First-principles data

1. ZnSe (F-43m) at a substitutional In doping level of 6.9×10²⁰ cm⁻³ (Zn-site dopant fraction x = 3.12%), periodically repeated neutral dopants, lattice constants fixed at the undoped r2SCAN values, no SOC: r2SCAN (remark: not checked against measurements; its carriers are neither clearly free nor bound; the conduction band edge is ill-defined) shift on doping of the lowest level into which the conduction band edge splits (majority spin) -0.187 eV, spectral weight of the lowest level into which the conduction band edge splits (majority spin) 85 %, shift on doping of the second-lowest level into which the conduction band edge splits (majority spin) 0.523 eV, spectral weight of the second-lowest level into which the conduction band edge splits (majority spin) 14 %
2. InSb (F-43m) with Ge on 3.12% of the In sites (4.5×10²⁰ cm⁻³), periodic array of neutral dopants, at the undoped r2SCAN+rVV10 lattice, no spin-orbit coupling: HSE06 on r2SCAN geometries (remark: not checked against measurements) shift on doping of the lowest level into which the conduction band edge splits -0.252 eV, spectral weight of the lowest level into which the conduction band edge splits 77 %, shift on doping of the second-lowest level into which the conduction band edge splits 0.412 eV, spectral weight of the second-lowest level into which the conduction band edge splits 19 %
3. α-Ga2O3 (R-3c) with Sb on 6.25% of the Ga sites (2.6×10²¹ cm⁻³), periodic array of neutral dopants, at the undoped r2SCAN lattice, no spin-orbit coupling: r2SCAN (remark: not checked against measurements; the conduction band edge is ill-defined) shift on doping of the lowest level into which the conduction band edge splits -1.353 eV, spectral weight of the lowest level into which the conduction band edge splits 48 %, shift on doping of the second-lowest level into which the conduction band edge splits 0.772 eV, spectral weight of the second-lowest level into which the conduction band edge splits 50 %
4. V-substituted SiGe (F-43m, Si-site dopant fraction 6.25%, dopant concentration 1.5×10²¹ cm⁻³), ordered alloy phase, periodic dopants in the neutral charge state, undoped r2SCAN lattice vectors, spin-orbit effects omitted: LAK on r2SCAN geometries (remark: not checked against measurements) shift on doping of the lowest level into which the conduction band edge splits (majority spin) 0.030 eV, spectral weight of the lowest level into which the conduction band edge splits (majority spin) 57 %, shift on doping of the second-lowest level into which the conduction band edge splits (majority spin) 0.493 eV, spectral weight of the second-lowest level into which the conduction band edge splits (majority spin) 31 %
5. HfS$_{2}$, P-3m1 phase, with 4.17% of Hf replaced by Re (6.2 × 10^20 cm^-3), non-SOC calculation, bulk layered phase, ordered array of charge-neutral dopants, undoped lattice constants from r2SCAN+rVV10: TASK on r2SCAN+rVV10 geometries (remark: not checked against measurements) shift on doping of the lowest level into which the conduction band edge splits (minority spin) -0.161 eV, spectral weight of the lowest level into which the conduction band edge splits (minority spin) 22 %, shift on doping of the second-lowest level into which the conduction band edge splits (minority spin) -0.119 eV, spectral weight of the second-lowest level into which the conduction band edge splits (minority spin) 46 %, shift on doping of the third-lowest level into which the conduction band edge splits (minority spin) 0.098 eV, spectral weight of the third-lowest level into which the conduction band edge splits (minority spin) 23 %
6. cubic ZnS (F-43m) doped with I on 6.25% of the S sites (1.6×10²¹ cm⁻³), periodically repeated neutral dopants, lattice constants fixed at the undoped r2SCAN values, no SOC: HSE06 on r2SCAN geometries (remark: not checked against measurements) shift on doping of the lowest level into which the conduction band edge splits -0.288 eV, spectral weight of the lowest level into which the conduction band edge splits 67 %, shift on doping of the second-lowest level into which the conduction band edge splits 0.540 eV, spectral weight of the second-lowest level into which the conduction band edge splits 32 %
7. heavily magnesium-doped germanium (Fd-3m, 3.12% of sites substituted, 1.4×10²¹ cm⁻³), neutral dopants in a periodic supercell, undoped r2SCAN lattice parameters, without SOC, CBM taken at L: LAK on r2SCAN geometries (remark: not checked against measurements) shift on doping of the lowest level into which the conduction band edge splits 0.075 eV, spectral weight of the lowest level into which the conduction band edge splits 70 %, shift on doping of the second-lowest level into which the conduction band edge splits 0.503 eV, spectral weight of the second-lowest level into which the conduction band edge splits 12 %
8. 2H-WSe2 (P63/mmc) with O on 2.08% of the Se sites (6.7×10²⁰ cm⁻³), bulk layered crystal, periodic array of neutral dopants, at the undoped r2SCAN+rVV10 lattice, no spin-orbit coupling: HSE06 on r2SCAN+rVV10 geometries (remark: not checked against measurements) shift on doping of the lowest level into which the conduction band edge splits 0.024 eV, spectral weight of the lowest level into which the conduction band edge splits 72 %, shift on doping of the second-lowest level into which the conduction band edge splits 0.076 eV, spectral weight of the second-lowest level into which the conduction band edge splits 12 %, shift on doping of the third-lowest level into which the conduction band edge splits 0.150 eV, spectral weight of the third-lowest level into which the conduction band edge splits 13 %